DFT results

crystal & symmetry & method & abs. cross section per particle volume (small sphere in water, 400–700 nm) [μm²/μm³] & abs. cross section per particle volume (small sphere in water, 700–1350 nm) [μm²/μm³] \\
\hline
Co₂ZnAl & No. 225 & r²SCAN & 22 & 5.8 \\
Y2Ir4GaSi3 & P-4m2 & r²SCAN & 17 & 6.2 \\
Cu₂AuAlS₄ & No. 121 & r²SCAN & 7.5 & 33 \\
Sc₆P₂Te₃S & No. 12 & r²SCAN & 15 & 11 \\